hcp elemental tin by GFN1-xTB (tight binding) => energy relative to the β-Sn phase -547.5 meV per atom